Relaxed structures from a DFT study of a neutral C atom on Si's site in clean Si(001)-2×1, with its top layer of Sb

They can include metastable forms and reference structures, such as a clean host or a free molecule. Learned potentials proposed many of the starting structures, and made any amorphous part.

A slab (CH32Sb16Si207), relaxed in r2SCAN+rVV10 with the first 64 atoms held:
256
Lattice="15.3748 0 0 0 15.3748 0 0 0 32.5" pbc="T T F"
H 1.133 1.922 6
H 2.711 1.922 6
H 4.977 1.922 6
H 6.554 1.922 6
H 8.82 1.922 6
H 10.398 1.922 6
H 12.664 1.922 6
H 14.242 1.922 6
H 1.133 5.766 6
H 2.711 5.766 6
H 4.977 5.766 6
H 6.554 5.766 6
H 8.82 5.766 6
H 10.398 5.766 6
H 12.664 5.766 6
H 14.242 5.766 6
H 1.133 9.609 6
H 2.711 9.609 6
H 4.977 9.609 6
H 6.554 9.609 6
H 8.82 9.609 6
H 10.398 9.609 6
H 12.664 9.609 6
H 14.242 9.609 6
H 1.133 13.453 6
H 2.711 13.453 6
H 4.977 13.453 6
H 6.554 13.453 6
H 8.82 13.453 6
H 10.398 13.453 6
H 12.664 13.453 6
H 14.242 13.453 6
Si 0 1.922 6.968
Si 3.844 1.922 6.968
Si 7.687 1.922 6.968
Si 11.531 1.922 6.968
Si 0 5.766 6.968
Si 3.844 5.766 6.968
Si 7.687 5.766 6.968
Si 11.531 5.766 6.968
Si 0 9.609 6.968
Si 3.844 9.609 6.968
Si 7.687 9.609 6.968
Si 11.531 9.609 6.968
Si 0 13.453 6.968
Si 3.844 13.453 6.968
Si 7.687 13.453 6.968
Si 11.531 13.453 6.968
Si 0 0 8.327
Si 3.844 0 8.327
Si 7.687 0 8.327
Si 11.531 0 8.327
Si 0 3.844 8.327
Si 3.844 3.844 8.327
Si 7.687 3.844 8.327
Si 11.531 3.844 8.327
Si 0 7.687 8.327
Si 3.844 7.687 8.327
Si 7.687 7.687 8.327
Si 11.531 7.687 8.327
Si 0 11.531 8.327
Si 3.844 11.531 8.327
Si 7.687 11.531 8.327
Si 11.531 11.531 8.327
Si 1.921 0 9.682
Si 5.765 0 9.687
Si 9.61 0 9.682
Si 13.454 0 9.687
Si 1.921 3.844 9.681
Si 5.765 3.844 9.687
Si 9.61 3.844 9.681
Si 13.453 3.844 9.687
Si 1.921 7.687 9.681
Si 5.765 7.687 9.687
Si 9.61 7.687 9.681
Si 13.453 7.687 9.687
Si 1.921 11.532 9.682
Si 5.765 11.531 9.687
Si 9.61 11.532 9.682
Si 13.454 11.531 9.687
Si 1.92 1.922 11.036
Si 5.765 1.922 11.048
Si 9.61 1.922 11.036
Si 13.454 1.923 11.047
Si 1.92 5.766 11.038
Si 5.765 5.766 11.048
Si 9.61 5.766 11.037
Si 13.454 5.766 11.048
Si 1.92 9.609 11.036
Si 5.765 9.609 11.048
Si 9.611 9.609 11.036
Si 13.454 9.609 11.047
Si 1.917 13.453 11.039
Si 5.765 13.453 11.049
Si 9.612 13.453 11.039
Si 13.457 13.453 11.049
Si 0.005 1.924 12.401
Si 3.835 1.923 12.399
Si 7.695 1.922 12.399
Si 11.527 1.923 12.4
Si 0.006 5.766 12.405
Si 3.836 5.766 12.401
Si 7.694 5.765 12.4
Si 11.527 5.766 12.401
Si 0.005 9.607 12.401
Si 3.835 9.609 12.399
Si 7.695 9.609 12.399
Si 11.527 9.608 12.4
Si 0.005 13.453 12.412
Si 3.833 13.453 12.4
Si 7.695 13.453 12.401
Si 11.53 13.453 12.402
Si 0.008 0.008 13.767
Si 3.828 0.001 13.757
Si 7.699 0.001 13.759
Si 11.527 0.002 13.759
Si 0.009 3.843 13.765
Si 3.832 3.844 13.759
Si 7.698 3.843 13.758
Si 11.524 3.844 13.76
Si 0.009 7.688 13.765
Si 3.832 7.688 13.759
Si 7.698 7.688 13.758
Si 11.524 7.687 13.76
Si 0.007 11.523 13.767
Si 3.828 11.53 13.757
Si 7.699 11.53 13.759
Si 11.527 11.53 13.759
Si 1.92 0.008 15.146
Si 5.761 0.001 15.089
Si 9.615 0 15.134
Si 13.452 0.01 15.11
Si 1.922 3.844 15.143
Si 5.765 3.843 15.093
Si 9.612 3.843 15.137
Si 13.452 3.844 15.105
Si 1.922 7.687 15.143
Si 5.765 7.688 15.093
Si 9.612 7.688 15.137
Si 13.452 7.687 15.105
Si 1.92 11.524 15.146
Si 5.761 11.53 15.089
Si 9.616 11.531 15.134
Si 13.452 11.522 15.11
Si 5.762 1.919 16.44
Si 5.766 5.766 16.441
Si 5.762 9.611 16.44
Si 5.758 13.453 16.434
Si 13.456 13.453 16.447
Si 1.927 1.929 16.521
Si 9.617 1.92 16.502
Si 13.448 1.932 16.47
Si 1.923 5.766 16.51
Si 9.612 5.766 16.503
Si 13.455 5.766 16.455
Si 1.927 9.602 16.521
Si 9.617 9.611 16.502
Si 13.448 9.599 16.471
Si 1.909 13.453 16.501
Si 9.614 13.453 16.499
Si 3.886 1.933 17.85
Si 7.659 1.909 17.813
Si 3.879 5.766 17.834
Si 7.657 5.766 17.825
Si 11.561 5.765 17.839
Si 15.347 5.766 17.843
Si 3.886 9.598 17.85
Si 7.659 9.622 17.813
Si 3.863 13.453 17.816
Si 7.653 13.453 17.813
Si 11.568 13.453 17.83
Si 15.338 13.453 17.845
Si 11.551 1.935 17.861
Si 15.347 1.93 17.853
Si 11.551 9.596 17.861
Si 15.347 9.601 17.853
Si 15.325 0.003 19.205
Si 7.65 3.827 19.162
Si 3.91 3.863 19.213
Si 11.558 3.867 19.225
Si 15.343 3.855 19.215
Si 3.91 7.669 19.213
Si 7.65 7.704 19.162
Si 11.558 7.664 19.225
Si 15.343 7.677 19.215
Si 3.876 11.54 19.18
Si 7.64 11.54 19.175
Si 11.576 11.536 19.196
Si 15.325 11.528 19.205
Si 3.876 15.366 19.18
Si 7.64 15.366 19.175
Si 11.577 15.37 19.196
Si 9.603 11.55 20.447
Si 9.603 15.356 20.447
Si 1.92 0.001 20.466
Si 1.944 3.856 20.48
Si 9.572 3.871 20.481
Si 1.944 7.675 20.48
Si 9.573 7.66 20.481
Si 1.92 11.53 20.465
Si 5.812 3.862 20.644
Si 5.812 7.67 20.643
Si 5.756 11.55 20.61
Si 5.756 15.356 20.609
Si 13.447 0.007 20.655
Si 13.453 3.852 20.651
Si 13.453 7.679 20.651
Si 13.447 11.525 20.655
Si 9.604 1.909 21.745
Si 9.604 9.622 21.745
Si 1.925 1.924 21.791
Si 2.027 5.765 21.824
Si 1.925 9.607 21.791
Si 1.917 13.453 21.79
Si 9.596 13.453 21.802
Si 9.374 5.766 21.865
Si 5.749 1.902 21.979
Si 5.749 9.629 21.979
Si 5.762 13.453 22.03
Si 13.448 13.453 22.043
Si 13.445 1.937 22.052
Si 6.079 5.766 22.069
Si 13.443 5.766 22.053
Si 13.445 9.595 22.051
C 7.813 5.765 22.967
Si 3.743 1.918 23.24
Si 7.778 1.926 23.166
Si 11.384 1.937 23.242
Si 3.925 5.766 23.246
Si 11.32 5.766 23.211
Si 3.743 9.612 23.24
Si 7.778 9.604 23.166
Si 11.384 9.594 23.241
Si 3.727 13.453 23.247
Si 0.12 1.933 23.261
Si 0.163 5.765 23.257
Si 0.12 9.599 23.261
Si 0.112 13.452 23.257
Si 7.789 13.453 23.275
Si 11.41 13.453 23.26
Sb 7.961 4.12 24.531
Sb 7.963 7.411 24.531
Sb 0.455 0.002 24.936
Sb 3.403 0.001 24.929
Sb 11.072 0.016 24.931
Sb 8.128 0.059 24.939
Sb 0.513 3.849 24.944
Sb 3.468 3.846 24.925
Sb 10.882 3.87 24.891
Sb 0.512 7.682 24.943
Sb 3.467 7.685 24.925
Sb 10.884 7.662 24.892
Sb 0.455 11.529 24.937
Sb 3.403 11.53 24.929
Sb 8.129 11.473 24.939
Sb 11.072 11.515 24.931
